{"formula": "Li2Sn5", "sg": "P4/mbm", "case": "r2SCAN structure", "xc": "r2SCAN", "ballistic-limit conductance per cross-sectional area, current crossing the (001) plane [×10¹⁵ S/m²]": 0.646, "ballistic-limit conductance per cross-sectional area, current crossing the (100) plane [×10¹⁵ S/m²]": 0.696, "ballistic-limit conductance per cross-sectional area, current crossing the (110) plane [×10¹⁵ S/m²]": 0.633, "ballistic-limit conductance per cross-sectional area, current crossing the (101) plane [×10¹⁵ S/m²]": 0.675, "ballistic-limit conductance per cross-sectional area, current crossing the (111) plane [×10¹⁵ S/m²]": 0.699}
{"formula": "Be1 Pd3", "sg": "Cmcm, no. 63", "xc": "TASK", "remark": "not checked against measurements", "ballistic-limit conductance per cross-sectional area, current crossing the (001) plane [×10¹⁵ S/m²]": 0.546, "ballistic-limit conductance per cross-sectional area, current crossing the (100) plane [×10¹⁵ S/m²]": 0.728, "ballistic-limit conductance per cross-sectional area, current crossing the (010) plane [×10¹⁵ S/m²]": 0.579, "ballistic-limit conductance per cross-sectional area, current crossing the (110) plane [×10¹⁵ S/m²]": 0.705, "ballistic-limit conductance per cross-sectional area, current crossing the (101) plane [×10¹⁵ S/m²]": 0.693, "ballistic-limit conductance per cross-sectional area, current crossing the (011) plane [×10¹⁵ S/m²]": 0.536}
{"formula": "MoPt2-type WPt2", "xc": "RPBE", "remark": "not checked against measurements", "ballistic-limit conductance per cross-sectional area, current crossing the (001) plane [×10¹⁵ S/m²]": 0.509, "ballistic-limit conductance per cross-sectional area, current crossing the (100) plane [×10¹⁵ S/m²]": 1.17, "ballistic-limit conductance per cross-sectional area, current crossing the (010) plane [×10¹⁵ S/m²]": 0.717, "ballistic-limit conductance per cross-sectional area, current crossing the (110) plane [×10¹⁵ S/m²]": 1.03, "ballistic-limit conductance per cross-sectional area, current crossing the (101) plane [×10¹⁵ S/m²]": 1.12, "ballistic-limit conductance per cross-sectional area, current crossing the (011) plane [×10¹⁵ S/m²]": 0.680}